Simulation summary

We ran r2SCAN + one-dimensional multiphonon theory with HSE06 coupling on interstitial B in C (Fd-3m) (net spin 0 μB at charge -1 and 1 μB at charge -2, in a metastable form at charge -1) (remark: the same atoms are lower as another defect; one charge would lose its carrier to a band; such values missed their lab check badly, and real capture can be far faster) and found that its direct multiphonon electron capture cross-section at room temperature, charge state -1 is 6.7e-20 cm².

When copper substituting for magnesium in B1 magnesium oxide (net spin moment: 2 μB for charge +1, 1 μB for charge 0) is calculated with HISS (remark: this method missed its lab check), the (+1/0) CTL above the VBM is 1.63 eV and the (+1/0) CTL below the CBM is 6.18 eV.

When the reaction Ti(NMe2)4 → Ti(NMe2)3* + NMe2* (dissociative adsorption) on bare Re(0001) (1.05 nm² cell) is calculated with rev-vdW-DF2//r2SCAN+rVV10 (remark: r2SCAN+rVV10 missed its lab check on barriers), the forward reaction barrier from the adsorbed state is 0.77 eV, the E_TS relative to separated reactants is -2.24 eV, the reverse reaction barrier is 0.24 eV and the overall kinetic barrier (largest cumulative energy climb between any state and a later one) is 0.77 eV.

When the NH3* → NH2* + H* step on an Rh(111) slab with 2.5 Me-amd per nm² already adsorbed (1.57 nm² cell, Me-amd: N,N'-dimethylacetamidinate) is calculated with RPBE//rev-vdW-DF2, the energy barrier for the surface reaction from the adsorbed initial state is 1.24 eV, the reverse activation barrier from the separately adsorbed products is 1.21 eV and the apparent activation energy relative to the gas-phase reactant is 1.19 eV.

When an In atom (bonded to 6 O; 3.24 Å from the defect) at an O vacancy with one H 3.3 Å away (charge -1; as H on metal; the missing O was bonded to 2 In and 2 Zn; the metals nearest to the vacant site are In at 1.6 Å, Zn at 1.8 Å, Zn at 2.0 Å, Zn at 2.3 Å and Zn at 3.6 Å) in amorphous In-Ga-Zn-O (In:Ga:Zn = 5:1:6) is calculated with r2SCAN (remark: such values missed their lab check, which had only other elements; a learned potential made the glass; it may ionize in a larger cell; metals trap two of the electrons, and in HSE06 such forms are almost never as stable as charge +1), the QCC C_Q for In-115 is -129 MHz and the asymmetry parameter of the nuclear quadrupole interaction is 0.44.

When a short-circuited TiN(111)/Hf0.5Zr0.5O2(001)/TiN(111) capacitor with a polar Pca2_1 film and Ti-terminated electrodes (8 cation planes thick, ordered alloy, rock-salt TiN strained to fit the film, abrupt single-domain model, polarization counted from cubic fluorite, with 1/2 O removed and 1/2 N added for each outermost cation at its top interface, polarized toward the top interface) is calculated with RPBE on r2SCAN+rVV10 geometries (remark: not checked against measurements; the film became distorted at an interface), the normal component of the electric field within the film (negative if directed against the polarisation) is -2.4 MV/cm.

We ran r2SCAN on tungsten diffusing by the vacancy mechanism in Ti2AlC (P63/mmc) (starting from W_Al + V_Al, lowest-energy pair with W moved to the Ti site) (remark: not checked against measurements; activation energies built on it missed their lab check) and found that its barrier to migration parallel to the (001) plane is 1.33 eV and its E_saddle,max (solute hops) − E_min (solute–vacancy pair) is 1.33 eV.

When a Si atom (bonded to 1 N at 1.85 Å and 3 Si at 2.33 to 2.45 Å; bonded to the added N; 2.4 Å into the Si from the interface) at a Si dangling bond (backed by three Si) with N in place of the Si (charge 0; 1.8 Å into the Si from the interface) in a stack of crystalline Si(001) with a nitrided SiO2 overlayer is calculated with HSE06 ΔSCF (remark: atoms' shifts narrowly missed their lab check; one small model of the interface; the frozen core made Si's shifts 12% too large in test molecules), the Si 2p core-level shift relative to the same atom in the defect-free structure is 1.02 eV.

When the initial complex formed between Ir(OH)3F3 and H2O in the gas phase before protolytic cleavage to Ir(OH)4F2 and HF (quartet spin state) is calculated with r2SCAN-D4//ωB97X-D3(BJ) (remark: not checked against measurements; strong spin-orbit coupling is left out), the enthalpy at 298 K with respect to the infinitely separated reactants is -47.4 kJ mol⁻¹.

We ran RPBE//r2SCAN+rVV10 on the etch step SOCl2(g) → Cl (on 1 Ni) + SOCl (on 2 Ni and 1 O), with the surface's Ni-O parted (SOCl2 breaking its S-Cl bond) on clean (100) surface of NiO (1.38 nm² surface cell) (remark: not checked against measurements; no Hubbard U) and found that its reaction energy relative to the separated reactants is -0.39 eV.

When a native zirconium interstitial in monoclinic zirconium dioxide (net spin moment: 0 μB for charge +2, 1 μB for charge +1) is calculated with DD-r2SCAN (remark: a lower electronic state was found; such values missed their lab check), the spectral width of the emission at T = 0 K (e⁻ capture, initial q = +2) is 0.46 eV.

When P on N's site next to interstitial Be in wurtzite GaN (P63mc) (charge +1, spin 1/2, about Cs symmetry, nucleus: Ga with 4 N at 1.93 to 2.02 Å, 3.74 Å from the atom with the most spin, mean of 2 alike) is calculated with HSE06 (remark: this charge is never the stable one; the isotropic part lacks core polarization), the ⁶⁹Ga isotropic hyperfine coupling is 59.7 MHz and the Ga-69 dipolar hyperfine constant A_dip (A∥ = A_iso + 2A_dip) is 2.38 MHz.

We ran r2SCAN on Cl_O in amorphous In-Ga-Zn-O (In:Ga:Zn = 1:3:6) (site: O, original bonds: O–Ga 1.82 Å, O–Ga 1.83 Å, O–Zn 1.98 Å) (remark: a learned potential made the glass; not checked against measurements; one site in one model; includes a lasting rearrangement of the glass) and found that its ΔE_rxn of O vacancy filling (½Cl2 reference, charge 0 → +1, E_F = E_C, negative when favored) is -1.36 eV and its ΔE_rxn of O vacancy filling (½Cl2 reference, charge +2 → +1, E_F = E_C, negative when favored) is -2.17 eV.

When oxygen trapped by the carbon vacancy in vanadium aluminum carbide (P63/mmc) (vacancy creation plus O insertion beside 6 V, H2O dissociating to supply O and give off H2, removed C at the pure element's chemical potential) is calculated with r2SCAN+rVV10 on rescaled r2SCAN geometries (remark: not checked against measurements), the dissolution energy neglecting zero-point vibrations is 0.40 eV and the ΔE_sol (with r2SCAN ZPE correction) is 0.19 eV.

We ran LDA on polar Pca2₁ Hf0.25Zr0.75O2 containing Mg on 3.12% of cation sites together with compensating O-site vacancies on 1.56% of O sites (zero stress, single Zr24Hf7MgO63 SQS cell, homogeneous polarization switching with polar and spacer layers interchanged) (remark: not checked against measurements) and found that its energy barrier to polarisation reversal, ΔE_b is 44.5 meV per formula unit, its total energy change on polarization reversal with the dopant configuration frozen is 20.5 meV per formula unit and its spontaneous polarisation along c, taken as half the switched charge is 52.5 μC cm⁻².

When Os/α-Al2O3(0001) (single adatom, clean surface) is calculated with rev-vdW-DF2 (remark: the same calculation in r2SCAN+rVV10 missed its lab check on barriers), the lowest hopping diffusion barrier is 0.431 eV.

We ran PBEsol ΔSCF on r2SCAN+rVV10 geometries on a C atom (bonded to H, N and C; one of 2 alike) of intact adsorbed pyridine on bare anatase TiO2(101) (coverage 0.86 per nm²) and found that its C 1s BE (vs. E_vac of the adsorbate-free surface, one-point calibration to experiment) is 291.33 eV.

When a C atom (bonded to 3 H and C) of intact adsorbed AlMe2(OiPr) on fluorinated monoclinic HfO2(-111) with a surface F density of 18.3 × 10¹⁴ cm⁻² (0.76 nm⁻² coverage) is calculated with r2SCAN ΔSCF on r2SCAN+rVV10 geometries (remark: not checked against measurements; the surface is metastable, as it has a lower form; a bond of the surface opens), the carbon 1s core-electron binding energy shift (ΔCEBE) relative to C bonded to 3 H and one C in gaseous (CH3)2AlOCH(CH3)2 is 1.63 eV, the initial-state part of the C 1s shift (relative to C bonded to 3 H and C in gaseous AlMe2(OiPr)) is 2.41 eV and the screening contribution to the C 1s CLS vs. C bonded to 3 H and C in gas-phase Me2AlOiPr is -0.78 eV.

When a pair made of molybdenum substituting for indium and gallium substituting for indium in c-indium(III) oxide (charge +1, spin 1, on the In site with 6 O at a mean 2.18 Å and the In site with 6 O at a mean 2.19 Å, about C1 symmetry, nucleus: Ga with 6 O at 2.00 to 2.24 Å, part of the defect, 3.35 Å from the atom with the most spin) is calculated with PBEsol on HSE06 geometries (remark: not a gapped ground state in this method), the ⁶⁹Ga nuclear quadrupole coupling eQV_zz/h is 17.7 MHz and the Voronoi spin population of the atom is 0.017 electrons.

We ran PBEsol on HSE06 geometries on a pair made of hafnium substituting for aluminum and beryllium substituting for aluminum in wurtzite aluminum nitride (P63mc) (charge -1, spin 1/2, about C1 symmetry, nucleus: Al with 4 N at 1.87 to 1.90 Å, 5.41 Å from the atom with the most spin) (remark: the isotropic part lacks core polarization) and found that its isotropic hyperfine parameter a for ²⁷Al is 27.0 MHz and its axial part b of the aluminum-27 hyperfine interaction (A∥ = A_iso + 2b) is 0.76 MHz.

We ran PBEsol ΔSCF on r2SCAN+rVV10 geometries on a Br atom (in Br3Si; bonded to Si, and to Ti of the surface; one of 2 alike) of reacted SiBr4 (split into Br3Si (on Ti) and Br (on Ti)) on clean (100) surface of TiN (0.86 nm⁻² coverage) (remark: not checked against measurements; other products may be lower) and found that its ΔBE(Br 3d5/2) vs. Br bonded to Si in SiBr4(g) (adsorbate-free surface work function Φ added) is -3.82 eV.

When dissociation of surface-bound cyclo[C(CH2CH3)CH2CH2CH2CH2] into cyclo[C(CH2CH3)CH2CH2CH2CH]* and H* on NiAl(100) terminated by Al is calculated with rev-vdW-DF2, the d_TS(C-H), breaking bond is 1.87 Å, the TS imaginary mode frequency with a frozen slab (absolute value) is 472 1/cm, the q_ads(TS), net Bader charge is -0.93 e and the ΔZPE‡ (forward) is -0.15 eV.

When gaseous Fe2(hmds)2(NHtBu)2 (from the crystal with space group P21/c, 2 formula units per primitive cell, an ordered model of a disordered crystal) is calculated with r2SCAN on an unrelaxed geometry taken from a crystal (remark: the crystal's bond lengths may be wrong, to judge by measurements), the energy of the S = 4 state relative to the broken-symmetry S = 0 state is 45 kJ/mol, the energy of the broken-symmetry S = 1 state relative to the broken-symmetry S = 0 state is 93.0 kJ/mol, the energy of the S = 3 state relative to the broken-symmetry S = 0 state is 102 kJ/mol, the energy of the S = 2 state relative to the broken-symmetry S = 0 state is 142 kJ/mol, the energy of the S = 5 state relative to the broken-symmetry S = 0 state is 387 kJ/mol and the energy of the S = 0 state relative to the broken-symmetry S = 0 state is 424 kJ/mol.

We ran G0W0@ωB97X-D3(BJ)//ωB97X-D3(BJ) on gaseous Te(NH2)(NEtMe) (name: amido(ethylmethylamido)tellurium) (remark: not checked against measurements) and found that its IE of occupied level 14, numbered from the top with degenerate levels merged is 20.5 eV, its IE of occupied level 15, numbered from the top with degenerate levels merged is 21.5 eV, its IE of occupied level 16, numbered from the top with degenerate levels merged is 24.0 eV, its IE of occupied level 17, numbered from the top with degenerate levels merged is 26.5 eV and its IE of occupied level 18, numbered from the top with degenerate levels merged is 27.7 eV.

When sodium-doped CdTe (F-43m) with a dopant concentration of 4.5×10²⁰ atoms/cm³ (3.12% of the cadmium replaced) (periodic impurity array (q = 0), undoped r2SCAN+rVV10 latt. params., w/o SOC) is calculated with r2SCAN (remark: the same calculation in HSE06 missed its lab check), the Burstein–Moss shift of the undoped host at the same hole concentration in the rigid-band approximation is 0.247 eV, the optical effective mass m*_opt (undoped host, rigid bands, same hole concentration) is 0.614 m₀ and the unscreened plasma frequency ħω_p (rigid-band model of the undoped host, same hole density) is 1.01 eV.

When a pair made of silicon substituting for hafnium and silicon substituting for hafnium in HZO (Pc) (polar orthorhombic phase, Hf and Zr in alternate (001) planes, charge -1, spin 1/2, about C1 symmetry, nucleus: Hf with 7 O at 2.04 to 2.33 Å, 3.53 Å from the atom with the most spin) is calculated with HSE06 (remark: hardly checked against measurements for such a metal; this charge is never the stable one; the isotropic part lacks core polarization), the isotropic hyperfine coupling constant of ¹⁷⁷Hf is 7.59 MHz and the ¹⁷⁷Hf anisotropic hyperfine parameter b (A∥ = a + 2b) is -0.34 MHz.

When the reaction HCl* → Cl* + H* on Al-terminated Al3Ta(110) precovered with 8.6 Cl per nm² (1.4 nm² cell) is calculated with harmonic transition-state theory on optB88-vdW//rev-vdW-DF2 (remark: the same calculation in rev-vdW-DF2 missed its lab check on clean surfaces' barriers; the surface itself rearranges; the layer has a lower arrangement that the search missed; may include a further rebuilding of the surface), the log10 of the forward rate coefficient in s⁻¹ at 200 °C is 4.1, the log10 of the forward rate coefficient in s⁻¹ at 300 °C is 5.5 and the log10 of the forward rate coefficient in s⁻¹ at 400 °C is 6.4.

We ran rev-vdW-DF2 on the reaction MoOCl4* → MoOCl3* + Cl* on Mo(321) precovered with 7.2 CO per nm² (1.11 nm² cell) (remark: this method missed its lab check on clean surfaces' barriers; the layer rearranges into a higher form than its reference, and a lower one may exist) and found that its transition-state energy relative to that on the clean surface, both referenced to the gas phase is 2.64 eV.

We ran r2SCAN on BAs (space group F-43m) doped with Ge to 1.1×10²¹ cm⁻³ (3.12% substitution of B) (periodically repeated neutral dopants, lattice constants fixed at the undoped r2SCAN values, no SOC) (remark: not checked against measurements) and found that its band velocity at the Fermi surface normalized to the undoped band's (corrected for the dopant array's band folding) is 1.01, its Bloch spectral weight of the unfolded band at the Fermi level E_F is 85 %, its germanium admixture in the band at the Fermi energy is 8.1 % and its projected weight of the undoped band on the atom to be replaced, at the Fermi surface is 1.4 %.

When the etch step (*O)2SiF2 + F(g) → (*O)SiF3 + *O• (F• breaking the Si-O back bond, from the Si side; once the site has reacted with 1 HF) on α-cristobalite SiO2(101) with 4.9 F per nm² (1.63 nm² cell) is calculated with r2SCAN+rVV10 (remark: this method missed its lab check on barriers; a barrierless path may exist; a structure isn't fully relaxed; semilocal DFT tends to lower or remove radicals' barriers), the transition state energy with respect to the separated reactants is -0.31 eV.

We ran r2SCAN+rVV10 on the reaction Ge-S + HBr → Ge-Br + H-S of one molecule with one Ge-S bond in amorphous GeS2 (at one 2.14 Å bond picked for a low product, with the attacked Ge bonded to 3 S, and the leaving S to 2 Ge at an angle of 104° to the bond) (remark: a learned potential made the glass; the molecule splits at another bond first; the attacked bond doesn't fully break) and found that its change in zero-point energy on reaction (from the free molecule and the empty glass) is 0.08 eV.

We ran HSE06 on chromium substituting for gallium in zincblende gallium phosphide (F-43m) (lowest-energy structure taken separately for each charge) (remark: not checked against measurements) and found that its ΔE^f (q = +1, E_F = E_v, hydrostatic, ΔV/V_0 = -1.5%) is 1 meV, its ΔE^f (q = +1, E_F = E_v, hydrostatic, ΔV/V_0 = +1.5%) is -2 meV, its formation energy relative to the unstrained crystal at -2% biaxial strain in the (001) plane, most stable orientation, defect charge +1, Fermi energy at the valence band edge is 67 meV, its formation energy relative to the unstrained crystal at +2% biaxial strain in the (001) plane, most stable orientation, defect charge +1, Fermi energy at the valence band edge is 121 meV, its change in defect formation energy at -1% strain under uniaxial stress along [110] for charge state +1, most favorable orientation, Fermi level at the VBM is 59 meV and its change in defect formation energy at +1% strain under uniaxial stress along [110] for charge state +1, most favorable orientation, Fermi level at the VBM is 31 meV.